Calculated properties

Q: What does PET-OMat-S (machine-learned potential) give for MoRuCoSi3 (Pmm2)?
A: The shear modulus (VRH average) is 66.02 GPa, the Young's modulus (Voigt–Reuss–Hill average) is 176.1 GPa, the Poisson's ratio (Voigt–Reuss–Hill average) is 0.334, the polycrystalline longitudinal sound velocity is 6.437 km/s, the polycrystalline shear wave velocity is 3.217 km/s and the ΘD (elastic) is 438.0 K.

Q: What does PET-OMat-S (machine-learned potential) give for Ba6Zn2CdIn3 (Immm)?
A: The shear modulus (VRH average) is 10.07 GPa, the Young's modulus (Voigt–Reuss–Hill average) is 26.41 GPa, the Poisson's ratio (Voigt–Reuss–Hill average) is 0.311, the polycrystalline longitudinal sound velocity is 2.670 km/s, the polycrystalline shear wave velocity is 1.398 km/s and the ΘD (elastic) is 138.6 K.

Task: estimate the MACE-MPA-0 (machine-learned potential) result for Ti10Mn8FeCu (I4/mmm).
Answer: shear modulus (VRH average) 65.13 GPa, Young's modulus (Voigt–Reuss–Hill average) 172.2 GPa, elastic stiffness constant C11 248.5 GPa, elastic stiffness constant C12 141.4 GPa, elastic stiffness constant C13 102.0 GPa and elastic stiffness constant C33 264.5 GPa

Q: What does Stillinger-Weber (force field) give for ZnHgSe2 (P-4m2)?
A: The shear modulus (VRH average) is 22.55 GPa, the Young's modulus (Voigt–Reuss–Hill average) is 59.94 GPa, the elastic stiffness constant C11 is 97.72 GPa, the elastic stiffness constant C12 is 36.10 GPa, the elastic stiffness constant C13 is 44.57 GPa and the elastic stiffness constant C33 is 80.06 GPa.